crystal; symmetry; method; remark; result
intermetallic YV₄Fe₈; I4/mmm, No. 139; DFT-r2SCAN; -; average volume per atom 13.6 Å3/atom
Ta4CoZn; P4/mcc; DFT-r2SCAN; metallic, and in good metals electrons carry most of the heat; "bulk-to-shear modulus ratio 2.09; speed of sound (longitudinal) 4.82 km s⁻¹; S-wave velocity V_S 2.61 km s⁻¹; mean sound velocity v_m 2.91 km s⁻¹; Θ_D 344 K; κ_min 0.88 W/m-K"
intermetallic Sr₂Au₅Sn₂; C2/m, No. 12; DFT-r2SCAN; -; "lightness (L*) 80; a* value 2; yellowness (b*) 3; chroma in the CIE L*a*b* colour space 3"
RbLa₂Ti₂NbO₁₀; P4mm, No. 99; DFT-r2SCAN; -; average volume per atom 14.2 Å3/atom
CrO(SO₄); Pnma, No. 62; r²SCAN+U; -; "average QTAIM charge of Cr 2.14 e; average QTAIM charge of S 4.13 e; average QTAIM charge of O -1.25 e"
potassium niobium phosphide K₆NbP₄; P6₃mc, No. 186; r²SCAN+rVV10; -; "μ_0M 0.033 T; spin polarization at E_F -100 %"
zirconium platinum silicide Zr₃Pt₄Si₄; Immm, No. 71; DFT-r2SCAN; -; "Pt–Si nearest-neighbor distance 2.37 Å; Zr–Si nearest-neighbor distance 2.79 Å"
SiB₆ (silicon hexaboride); R3̄m, No. 166; DFT-r2SCAN; -; "reflectivity (450 nm) 18 %; reflectivity (550 nm) 28 %; reflectivity (633 nm) 29 %; reflectivity (650 nm) 29 %"
AgTe₄Se₇; Cm, No. 8; r²SCAN+rVV10; -; "ω_p 1.55 eV; v_F,rms 2.73 ×10⁵ m/s; ρλ 61.7 ×10⁻¹⁶ Ω m²; plasma frequency along the direction where it is lowest 1.06 eV; highest plasma frequency ω_p in any direction 1.93 eV; product of resistivity and electron mean free path along the most favourable axis 42.0 ×10⁻¹⁶ Ω m²"
potassium zinc arsenide K₄ZnAs₂; R3̄m, No. 166; r²SCAN+rVV10; -; "K 3p orbital occupancy per atom 6.0; potassium 3p band centre (filled states only, valence band top at zero) -14.39 eV; Zn 3d orbital occupancy per atom 10; zinc 3d band centre (filled states only, valence band top at zero) -6.66 eV; As 4s orbital occupancy per atom 1.8; arsenic 4s band centre (filled states only, valence band top at zero) -9.31 eV"
YAu6Ga2; C2/m; DFT-r2SCAN; -; "ε′(633 nm) -13; dielectric loss factor ε″ at 633 nm wavelength 19"
K6H2ICl3; C2/m; r²SCAN+rVV10; -; theoretical E_g^dir (with SOC) 4.14 eV
TlBi₂O₄Cl; P4/mmm, No. 123; DFT-r2SCAN; -; average volume per atom 16.8 Å3/atom
C40 niobium disilicide; P6₂22, No. 180; DFT-r2SCAN; -; "ε_2^inter(3 eV) 21; ε_2^inter(5 eV) 19"
intermetallic Zr₂Pt; Pnma, No. 62; DFT-r2SCAN; -; "ω_p 1.95 eV; v_F,rms 1.92 ×10⁵ m/s; ρλ 29.4 ×10⁻¹⁶ Ω m²; plasma frequency along the direction where it is lowest 1.52 eV; highest plasma frequency ω_p in any direction 2.49 eV; product of resistivity and electron mean free path along the most favourable axis 20.0 ×10⁻¹⁶ Ω m²"
C12H10Eu2O16; P-1; r²SCAN+rVV10; -; "VBM offset between the two spin channels 0.07 eV; E_CBM(opposite spin) − E_CBM 3.17 eV"